Simulation summary

- HfPdNiAl [P-6m2], (11-20) surface, 4.1 Å film: r2SCAN vacuum work function 4.41 eV
- BaSr3S4(110) [P4/mmm, tetragonal], 15.2 Å thick layer: HISS (remark: doubtful: it includes the strain energy of another functional's geometry) γ_surf 0.38 J/m²
- CaNi4Ga8 [C2/m]: r2SCAN+rVV10 N(E) within ~0.4 eV of EF 0.340 states/eV per atom
- Sr2AuGa4Ge3 [P-4m2, tetragonal]: HSE06 N(E) within ~0.4 eV of EF 0.267 states/eV per atom
- MgBeZn2Te4 [P3m1, trigonal], neutral Te vacancy defect (Vac_Te) (next to 3 Mg and 1 Zn), relative to the pure elements, supercell of 32 atoms: r2SCAN formation enthalpy 3.34 eV
- ScOBr, Lu replacing Sc (Lu_Sc) in a sheet, on 1 of 8 sublattice sites: LDA (remark: doubtful: it includes the strain energy of another functional's geometry) substitutional energy -0.03 eV
- molybdite (MoO3), Ag replacing Mo (Ag_Mo), Ag doping level: 25%: BEEF-vdW total spin magnetic moment of the cell 3.082 μ_B, maximum spin magnetic moment on a single atom 0.888 μ_B
- Na2LaSbTeS3 [Pm, monoclinic]: PBEsol formation energy -1.18 eV per atom